Calculated properties

* interstitial O in amorphous InGaZnO4 of low density (4.75 g/cm³), at a site where it rests at charge 0 as a peroxide ion, with O bonded to Ga at 1.84 Å, and O bonded to Zn at 1.90 Å, In at 2.18 Å: DD-PBE0 (remark: a learned potential made the glass; not checked against measurements, and a related check on crystals missed; a single hole may be bound too weakly; one site in one model) charge-state transition level (0/−1) under the CBM 1.12 eV, charge-state transition level (−1/−2) under the CBM 1.91 eV, charge-state transition level (0/−1) referenced to the VBM 3.00 eV, charge-state transition level (−1/−2) referenced to the VBM 2.21 eV
* a-In-Zn-O (cation ratio In:Zn = 1:2), O atom (of a hydroxyl; neighbours Zn at 1.99 Å (which has 4 O), Zn at 2.13 Å (4 O), In at 2.29 Å (6 O); H at 0.989 Å; 0.99 Å from the defect) at interstitial H (charge +1; as a hydroxyl; nearest metals Zn at 2.5 Å, Zn at 2.5 Å, In at 2.7 Å, In at 2.9 Å and Zn at 3.1 Å): HSE06 on r²SCAN geometries (remark: such values missed their lab check; a learned potential made the glass; includes a lasting rearrangement of the glass; the sign means little, as η is near 1) oxygen-17 quadrupolar coupling C_Q -4.73 MHz, quadrupole asymmetry parameter η 0.89
* otherwise hydrogen-covered silicon (110) face, band of the wag of SiH2 bonded to Cl and Si (one mode per cell) at the reacting site after the step SiH2Cl2(g) → SiH2Cl* + Cl* (at two bonded surface atoms (bare Si and bare Si)), 1.3 nm² cell: rev-vdW-DF2 (remark: the product may have lower forms) wave number (harmonic) 780 cm-1
* SiH4 adsorbed on bare Nb(110), coverage 0.81 per nm², reacted: split into SiH (on Nb) and 3 × H (on Nb), 3 Si-H bonds opened: RPBE length of the shortest adsorbate-to-surface Si-Nb bond 2.48 Å
* lutetium-doped wurtzite GaN (4.17% of cation sites), stress-free, one quasi-random Ga46Lu2N48 cell: r²SCAN+rVV10 (remark: this method missed its lab check) ε_∞ perpendicular to c 5.46, out-of-plane optical dielectric constant (parallel to c) 5.61
* one As dopant at a first-layer Rh lattice site of the Rh(100) slab: rev-vdW-DF2 (remark: this method missed its lab check on pure metals) As-on-Rh defect formation energy E_f (chemical potentials: gas-phase AsH3 − 3/2 H2 for As, elemental solid for Rh) -2.46 eV, impurity segregation energy, E(this site) − E(same site type 3.7 Å deep) -1.65 eV
* amorphous In-Ga-Zn-O (In:Ga:Zn = 3:1:1), Zn atom (bonded to 3 O and 1 H; to 4 O without the defect; 2.05 Å from the defect) at an O vacancy holding two H (charge +2; as one H on metal and a hydroxyl; the missing O was bonded to 2 In and 2 Zn; nearest metals In at 2.0 Å, Zn at 2.2 Å, In at 2.4 Å, Zn at 2.7 Å and Zn at 3.1 Å): r2SCAN (remark: not checked against measurements; a learned potential made the glass; without the cell's charged background, about 0.2 eV higher per unit of positive charge; with the core hole its sign may differ) Zn 1s BE shift (initial state only) vs. mean Zn BE of the defect-free film 0.59 eV, Zn 1s binding energy shift in the initial-state approximation, relative to the same atom without the defect 0.74 eV
* clean Cu(111), N atom (bonded to 3 Cu of the surface) of adsorbed atomic N, coverage 1.14 per nm²: PBEsol ΔSCF on r²SCAN+rVV10 geometries (remark: not checked against measurements) N 1s CLS relative to N coordinated to 3 H in an isolated NH3 molecule, with the pre-adsorption surface work function added -4.59 eV
* isolated system of one neutral selenium atom and one neutral yttrium atom, lowest electronic state found, classical scattering by the repulsive part of the potential, by centre-of-mass energy: scalar-relativistic ωB97M-V (remark: not checked against measurements) σ_MT(E = 100 eV) 4.73 Å², σ_MT(E = 300 eV) 2.86 Å², σ_MT(E = 1000 eV) 1.50 Å², σ_MT(E = 3000 eV) 0.795 Å²
* gas-phase dissociative ionization e⁻ + GaMe2Et → GaMe2⁺ + C2H5 + 2 e⁻: r²SCAN-D4//ωB97X-D3(BJ) (remark: not checked against measurements) thermochemical threshold at 0 K 8.74 eV
* m-HfO2, Li substituting for Hf, charge -3, atom: Hf with 7 O at 1.97 to 2.33 Å, 3.0 Å from the defect: r²SCAN ΔSCF (remark: such values missed their lab check, which had only other elements; the frozen core may make Hf's shifts 10 to 20% too large) Hf 4f core-electron binding energy shift (ΔCEBE) relative to the pristine lattice -0.86 eV, initial-state contribution to the Hf 4f core-level shift relative to the perfect crystal -0.86 eV, final-state term of the Hf 4f CLS (referenced to the defect-free bulk) 0.00 eV
* gas-phase reaction In(OH)2 → In(OH) + OH: ωB97M(2)//PBE0-D3(BJ) (remark: not checked against measurements) bond dissociation enthalpy at 298 K 174.6 kJ mol⁻¹